Computed values

Co6BSn2 (space group Fm-3m) | DFT (LDA) | net moment: 0.0 μB/atom